{"formula": "a-InGaZnO4 (cooling rate 270 K/ps)", "case": "O atom (of a hydroxyl; neighbours Ga at 1.87 Å (which has 4 O), In at 2.26 Å (6 O); H at 0.983 Å; 0.98 Å from the defect) at interstitial H (charge +1; as a hydroxyl; nearest metals Ga at 2.4 Å, Ga at 2.6 Å, In at 2.7 Å, In at 2.8 Å and Ga at 2.9 Å)", "xc": "r2SCAN ΔSCF", "remark": "a learned potential made the glass; without the cell's charged background, about 0.2 eV higher per unit of positive charge", "O 1s binding energy relative to the average for oxygen in the defect-free film [eV]": 1.98}